Simulation summary

HSE predicts that a threefold-coordinated C atom on a top-layer Si site (three C neighbors, one dangling bond) near the polar 4H-SiC/SiO2 interface in model 4 (0.9 Å into the 4H-SiC from interface 1, the Si face, (0001), of 4H-SiC against SiO2, total charge 0, reaction: C-H + HF → C-F + H2) (remark: one path at one site in one model; an end point may not be fully relaxed; more than one step, with one saddle converged; a lower spin state wasn't relaxed; not checked against measurements) has an activation energy of the forward reaction of 4.19 eV and an ETS − EFS of 3.12 eV.

RPBE predicts that Cl substituting for Co at the coincidence interface of Si-terminated CoSi2(111) with bcc Ta(110) (one solute atom per 1.22 nm², matched at 5:8 surface cells, rotated by 24.7°, Ta strained by 0.5% and -1.5%) (remark: not checked against measurements; an idealized interface, with no sites tried inside the Ta; the solute relaxes over 1 Å off that site) has a segregation energy at the most stable site, relative to a substitutional site in bulk CoSi2 (negative = favorable segregation) of -0.86 eV.

harmonic transition-state theory on rev-vdW-DF2 predicts that the elementary step *PH → *H + *P on Ir(111) (remark: this method missed its lab check on barriers; the saddle is mainly another motion than the bond's breaking) has a log10(kf/s⁻¹) at 200 °C of 9.2, a log10(kf/s⁻¹) at 300 °C of 9.9, a log10(kf/s⁻¹) at 400 °C of 10.4 and a lg(k_rev/s⁻¹) at 300 °C, site-normalised, unit coverages of 4.4.

HSE gives Cl_{O}-Li_{Ga} in monoclinic Ga2O3 (lowest formation energy configuration for each q) (remark: not checked against measurements) a variation in defect formation energy with Fermi level at the top of the valence band, charge state -1, isotropic volume change of -1.5% of 132 meV, a variation in defect formation energy with Fermi level at the top of the valence band, charge state -1, isotropic volume change of +1.5% of -135 meV, a change in defect formation energy at -2% biaxial strain in the (001) plane for charge state -1, with the Fermi level at the VBM of 201 meV, a change in defect formation energy at +2% biaxial strain in the (001) plane for charge state -1, with the Fermi level at the VBM of -325 meV, a ΔEf (q = -1, EF = E_VBM) at -1% strain under uniaxial stress along [100] of 8 meV and a ΔEf (q = -1, EF = E_VBM) at +1% strain under uniaxial stress along [100] of -12 meV.

optB88-vdW//r²SCAN+rVV10 predicts that the reaction OH* + AcOH → OAc* + H2O (AcOH = acetic acid) on OH/NH-covered β-Si3N4(0001), with 6.0 OH nm⁻² and 6.0 NH nm⁻² (supercell area of 1.50 nm²) (remark: not checked against measurements; the slab has a lower form) has an energy change of reaction from isolated reactants to adsorbed products of -0.29 eV, an E(separated products) − E(separated reactants) of -0.11 eV and an energy of desorption of the volatile product of 0.18 eV.

CCSD(T)//PBE0-D3(BJ) gives the gas-phase reaction VO(NMe2)3 → V(O)H(NMe2)2 + MeN=CH2 (remark: not checked against measurements) an enthalpy of activation at 298 K (one step) of 210.2 kJ/mol.

r²SCAN gives wurtzite Al0.75Sc0.25N co-doped with Mg (4.17% of cation sites) and Hf (4.17% of cation sites) (zero pressure, one Al32Sc12Hf2Mg2N48 SQS) a basal-plane static dielectric constant at fixed strain of 9.32 and a low-frequency dielectric constant for E ∥ c, clamped cell of 12.64.

r²SCAN on r²SCAN+rVV10 geometries gives a surface Si atom (bonded to 3 Si, and to S of the adsorbate; 0.2 Å below the adsorbate-free surface's top heavy atom) beside reacted H2S (split into SH (on Si) and H (on Si)) on bare (100)-oriented silicon surface with asymmetric dimers in a primitive (2×2) pattern (surface concentration Γ = 0.85 nm⁻²) (remark: other products may be lower) a Bader atomic charge q(Si) in the electronic ground state of 0.62 e and an atoms-in-molecules (AIM) charge on Si with the core vacancy present and its charge counted of -0.68 e.

transition-state theory on rev-vdW-DF2//r²SCAN+rVV10 predicts that tricarbonyl(trimethylenemethane)ruthenium adsorbed on a full inhibitor layer of C6H6 (bound by C6H6 → C6H6*; 2.5 per nm²), less one molecule per cell, on clean Ru(0001) surface (A = 1.57 nm², P = 10 Pa) (remark: not checked against measurements; with estimated vibrations) has a base-10 logarithm of the equilibrium fractional coverage of the intact adsorbate at 250 °C, without reactions of 0.0.

LAK on r²SCAN geometries gives an O atom (bonded to 3 In and 1 Zn; 3.10 Å from the defect) at an O vacancy holding two H (charge 0; as two H on metals; the missing O was bonded to 2 In and 2 Zn; nearest metals Zn at 2.0 Å, In at 2.1 Å, In at 2.2 Å, Zn at 2.5 Å and Zn at 3.4 Å) in In-Ga-Zn oxide (amorphous, 2:1:1 metal atomic ratio) (remark: such values missed their lab check; a learned potential made the glass) a C_Q (e²qQ/h) of ¹⁷O of 1.30 MHz.

r²SCAN+rVV10 predicts that the reaction Hf(acac)4* → Hf vacancy + Hf(acac)4(g) at a top Hf atom (originally bonded to already come out onto the surface, 6.3 Å from its site, and has 6 F) on fluorinated (-111) facet of m-HfO2 carrying 18.3 F per square nanometre (rebuilt surface, 1.31 nm² simulation cell) (remark: not checked against measurements; a state may be metastable; crowded by its periodic images; the surface has many rebuilt forms, and lower ones may exist; the surface is metastable, as it has a lower form) has an E_des of the etch product of 4.01 eV.

scalar-relativistic MP2 gives an isolated pair of neutral Se and Lu atoms (lowest electronic state found, head-on collision, by centre-of-mass energy) (remark: not checked against measurements) a closest-approach distance at 1 eV of 1.829 Å, a closest-approach distance at 3 eV of 1.768 Å, a closest-approach distance at 10 eV of 1.625 Å, a closest-approach distance at 30 eV of 1.416 Å, a closest-approach distance at 100 eV of 1.143 Å and a closest-approach distance at 300 eV of 0.902 Å.

transition-state theory on rev-vdW-DF2//r²SCAN+rVV10 predicts that the reaction [C2H3O2]* + Mo(MeCp)(CO)2(NO) → [C2H3O2]Mo(MeCp)(CO)(NO)* + CO (Mo(MeCp)(CO)2(NO) = dicarbonyl(methylcyclopentadienyl)(nitrosyl)molybdenum) at a full inhibitor layer of acetic acid (bound by AcOH → C2H3O2* + ½ H2; 7.4 per nm²), less one molecule per cell, on clean W(110) surface (A = 1.48 nm², P = 10 Pa) (remark: not checked against measurements; an unconfirmed saddle; with estimated vibrations) has a log10(r_net / s⁻¹) per site at 150 °C, competing reactions neglected of -27.3, a log10(r_net / s⁻¹) per site at 250 °C, competing reactions neglected of -23.0 and a log10(r_net / s⁻¹) per site at 350 °C, competing reactions neglected of -20.1.

r²SCAN-D4//PBE0-D3(BJ) gives the gas-phase reaction cyclo[C(CH2CH3)CH2CH2CH2CH] → cyclo[C(CH2CH3)CHCH2CHCH] + H2 (remark: not checked against measurements) a reaction enthalpy ΔrH at T = 298 K of 100.3 kJ/mol.

optB88-vdW//r²SCAN+rVV10 gives the reaction [C2H3O2]* + Ru(EtCp)2 → EtCp* + [C2H3O2]Ru(EtCp)* (Ru(EtCp)2 = bis(ethylcyclopentadienyl)ruthenium) at a full inhibitor layer of acetic acid (bound by AcOH → C2H3O2* + ½ H2; 5.6 per nm²) on bare TiN(100) slab (supercell area of 1.78 nm²) (remark: not checked against measurements; from a constrained structure, not a true saddle) an apparent barrier (transition state vs. separated reactants) of 4.29 eV and an activation energy Ea referenced to the adsorbed state of 5.05 eV.

HSE gives a Si atom (bonded to 1 O at 1.64 Å and 3 Si at 2.30 to 2.38 Å; 3.7 Å from the defect's centre; 2.4 Å into the Si from the interface) at an N vacancy (charge +1; 1.0 Å into the amorphous Si4O5N2 from the interface) in a stack of Si(001)–Si4O5N2 interface (remark: one small model of the interface; atoms move off their sites) a ground-state intrinsic atomic orbital charge q_IAO of Si of 0.55 e.

B2GP-PLYP-D3(BJ)//ωB97X-D3(BJ) predicts that gaseous SiCl(OH)3 (name: chlorotrihydroxysilane) (remark: not checked against measurements) has an ionization energy without geometry relaxation of 11.82 eV and an IE_ad of 10.99 eV.

ωB97M-V//PBE0-D3(BJ) predicts that the gas-phase reaction CoF2 + NH3 → CoF(NH2) + HF (remark: not checked against measurements) has a reaction enthalpy ΔHr at T = 298 K of 63.3 kJ/mol, a G(products) − G(reactants) at 298 K and 1 bar of 59 kJ/mol, a G(products) − G(reactants) at 500 K and 1 bar of 57 kJ/mol and a G(products) − G(reactants) at 700 K and 1 bar of 54 kJ/mol.

ωB97M-V//ωB97X-D3(BJ) gives the gas-phase dissociation SeH(iPr)⁻ (in loosely held pieces) → Se(iPr)⁻ + H (remark: not checked against measurements; the ion is at best metastable) an energy of dissociation at 0 K of 1.12 eV.

PBEsol on r²SCAN geometries predicts that slip by 1/2[1-10] on the (110) plane in GaP (F-43m) (remark: not checked against measurements) has a γ_usf with in-plane atomic positions held fixed and relaxation along the plane normal of 1722 mJ/m².

HSE06-D3(BJ)//r²SCAN+rVV10 predicts that the reaction O-H* + Sn(NMe2)4 → O-Sn(NMe2)3* + HNMe2 (first ligand exchange) on hydroxylated rutile-phase SnO2(110) bearing 4.7 terminal and 4.7 bridging OH groups per nm² (surface supercell of 1.29 nm²) (remark: r2SCAN+rVV10 missed its lab check on barriers; a barrierless path may exist; sensitive to the slab's thickness) has an Ea (relative to the adsorbed state) of 0.11 eV and an apparent activation energy (TS relative to the separated reactants) of -1.02 eV.

LC-ωPBE-D3(BJ)/SMD//B3LYP-D4 with no outer waters predicts that the aqueous conversion of [Mn(OH)4(H2O)2]⁻ (octahedral, quintet) to [Mn(OH)4(H2O)]⁻ (square pyramidal, quintet) (H₂O(l) used to balance the equation) (remark: not checked against measurements; a structure keeps a stray imaginary mode) has a change in standard Gibbs free energy at 25 °C of -14.1 kJ/mol.

r²SCAN+rVV10 gives a full inhibitor layer of (dimethylamino)trimethylsilane (bound by SiMe3(NMe2) + H* → SiC3H9* + C2H7N) on α-cristobalite SiO2(101) with 4.9 single silanols per nm² (1.63 nm² cell, 2.5 molecules per nm²) (remark: this method missed its lab check on layers' densities and losses) an average ΔE of reaction per molecule of -0.99 eV and a ΔEr of re-attaching the weakest-held molecule of -0.97 eV.

harmonic transition-state theory on rev-vdW-DF2 gives the reaction Sc(CH3CH(CH2)CH3)I2* → Sc(CH3C(CH2)CH3)I2* + H* on Al/Sc-terminated Al3Sc(111) (remark: this method missed its lab check on barriers; the barrier may be too low, as DFT didn't follow the whole path) a log10(kf/s⁻¹) at 200 °C of 7.7, a log10(kf/s⁻¹) at 300 °C of 8.6, a log10(kf/s⁻¹) at 400 °C of 9.3 and a lg(k_rev/s⁻¹) at 300 °C, site-normalised, unit coverages of 7.1.

rev-vdW-DF2//r²SCAN+rVV10 predicts that the removal of one surface atom as TiCl4(g) on initially clean rutile TiO2(110) with 5.2 adsorbed HCl molecules per nm² (cell area 1.15 nm²) (remark: not checked against measurements; a rebuilt layer, which a real surface needn't reach; an upper bound; sensitive to the slab's thickness) has a removal energy at the easiest site found, with any ligands taken from the surface of 3.38 eV.

optB88-vdW//rev-vdW-DF2 gives the reaction ScCl* + H* → Sc* + HCl* on Sc/Si-terminated ScSi(010) (axes c < a < b) (remark: the same calculation in rev-vdW-DF2 missed its lab check; the program warned about an electronic state; freeing the products takes more than this barrier; probably too high; only an estimate, as no saddle converged; a reactant or product has no intact minimum) an Ea relative to separately adsorbed reactants of 3.06 eV.

HSE gives Ge migration by the interstitial mechanism in wurtzite AlN (P63mc) (path: the lowest for long-range travel within one plane, charge 0) (remark: a rival form or path lies close; not checked against measurements) a lowest eigenvalue of the saddle-point elastic dipole tensor relative to the orientation-averaged ground state (positive for lattice expansion) of -15.6 eV, an intermediate principal value of the saddle-point elastic dipole tensor relative to the orientation-averaged ground state (positive = expansive) of -1.3 eV and a max. principal value of the migration dipole tensor, transition state minus orientational average of the ground state (> 0 for expansion) of 15.5 eV.

B3LYP-D4/C-PCM predicts that the splitting of the Si–N linkage of Si(OSiH3)(NH2)2-NHSiH3 (a molecular model of silicon oxynitride) by HF acting with the H3O⁺ cation in aqueous media (3 extra explicit H2O, [preassociated etchant] = 1 M, associative mechanism) (remark: this method missed its lab check; probably overstates the barrier, as another protonated group would leave first; ωB97M-V's Si-N barriers are far below those from measured etch rates) has a free energy rise between the two structures that determine the ωB97M-V barrier (25 °C) of 23.4 kJ/mol.

PBE0-D3(BJ)//ωB97X-D3(BJ) predicts that the dissociative attachment process e + InCl(OH)2 → Cl⁻ + In(OH)2 in the gas phase (remark: not checked against measurements) has a thermochemical threshold at 0 K of 0.17 eV.

HSE06 on r²SCAN geometries predicts that a Ga atom (bonded to 4 O; 3.91 Å from the defect) at interstitial H (charge -1; as H on metal; nearest metals Zn at 1.7 Å, In at 1.9 Å, Ga at 2.9 Å, Zn at 3.4 Å and Zn at 3.5 Å) in In-Ga-Zn oxide (amorphous, 1:1:2 metal atomic ratio) (remark: such values missed their lab check; a learned potential made the glass; usually not the lowest form at this charge) has a C_Q(⁷¹Ga) of 25.8 MHz.

ωB97M-V//ωB97X-D3(BJ) predicts that the gas-phase dissociation HfCl(NH2)2⁺ → HfCl(NH2)⁺ + NH2 (remark: not checked against measurements) has an energy of dissociation at 0 K of 4.94 eV.

r²SCAN gives an In atom (bonded to 5 O; 3.66 Å from the defect) at interstitial H (charge +1; as a hydroxyl; nearest metals Ga at 2.5 Å, Zn at 2.5 Å, Zn at 2.5 Å, Zn at 2.6 Å and Ga at 3.0 Å) in amorphous InGaZnO4 (remark: such values missed their lab check, which had only other elements; a learned potential made the glass) a ¹¹⁵In quadrupole coupling C_Q (eQV_zz/h) of 215 MHz and an asymmetry ηQ of the quadrupole coupling tensor of 0.47.